DFT-HSE06 gives an N vacancy near the interface of Si3N4 on the polar faces of GaN (3.9 Å into the GaN from interface 1, the Ga face, (0001), of GaN against Si3N4, at a site bonded to 4 Ga) (remark: one site in one model; this method missed its lab check) an isotropic 69Ga hyperfine splitting constant of the atom bearing the most spin density, in the +2 charge state of 93.6 MHz.

DFT-HSE06 gives O vacancy with added H near the amorphous HfO2/amorphous InGa3Zn2O8 interface (depth in a-InGa3Zn2O8 = 1.4 Å, relative to interface 1) (remark: one site in one model; the passivant doesn't stay bonded at the defect; this method missed its lab check) an isotropic 69Ga hyperfine splitting constant of the atom bearing the most spin density, in the +2 charge state of 2315.7 MHz.